compound, space group, functional, result
C14H10O10, P-1, r²SCAN+rVV10 shifted to the HSE06 gap, refractive index n at 47° from [100] (λ = 589 nm) 1.53; RI at 589 nm (50° from the c axis) 2.37; index of refraction at 589 nm along a principal axis tilted 40° from b 2.44
CeAg2CsBr6, R3, r²SCAN+U shifted to the HSE06 gap, "refractive index at 589 nm (E ⊥ c) 1.92; n (E ∥ c, λ = 589 nm) 1.93"
Li3Ni2Fe2O8, P-1, r²SCAN+U shifted to the HSE06 gap, index of refraction at 589 nm along a principal axis tilted 61° from b 2.62; index of refraction at 589 nm along a principal axis tilted 38° from b 2.89; RI at 589 nm (20° from the c axis) 3.44
C30H32N6O2, P-1, r²SCAN+rVV10 shifted to the HSE06 gap, RI at 589 nm (40° from the c axis) 1.59; refractive index n at 22° from [100] (λ = 589 nm) 1.86; index of refraction at 589 nm along a principal axis tilted 34° from b 2.06
K6Si2OS6, P21/c, r²SCAN+rVV10 shifted to the HSE06 gap, refractive index n at 42° from [100] (λ = 589 nm) 1.81; RI at 589 nm (21° from the c axis) 1.93; refractive index n_b at 589 nm 1.93
PtCs2Br3Cl, Amm2, r²SCAN+rVV10 shifted to the HSE06 gap, "RI at 589 nm (along a) 1.68; refractive index n_b at 589 nm 1.87; n (E ∥ c, λ = 589 nm) 1.84"
Na3In3TcO8, R-3m, r²SCAN shifted to the HSE06 gap, "refractive index at 589 nm (E ⊥ c) 2.04; n (E ∥ c, λ = 589 nm) 1.85"
SrMn3As3O12, Imma, r²SCAN+U shifted to the HSE06 gap, "RI at 589 nm (along a) 3.01; refractive index n_b at 589 nm 2.00; n (E ∥ c, λ = 589 nm) 1.89"
C4H9NO4S, Pc, r²SCAN+rVV10 shifted to the HSE06 gap, refractive index n at 41° from [100] (λ = 589 nm) 1.60; refractive index n_b at 589 nm 1.63; RI at 589 nm (14° from the c axis) 1.71
C7H8N2O3S, P-1, r²SCAN+rVV10 shifted to the HSE06 gap, refractive index n at 20° from [100] (λ = 589 nm) 1.57; RI at 589 nm (29° from the c axis) 1.91; index of refraction at 589 nm along a principal axis tilted 49° from b 1.96
SnZnSr2Se5, Cmc2_1, r²SCAN+rVV10 shifted to the HSE06 gap, "RI at 589 nm (along a) 3.18; refractive index n_b at 589 nm 2.98; n (E ∥ c, λ = 589 nm) 2.97"
NiMnCr2O6, R3, r²SCAN+U shifted to the HSE06 gap, "refractive index at 589 nm (E ⊥ c) 2.61; n (E ∥ c, λ = 589 nm) 2.63"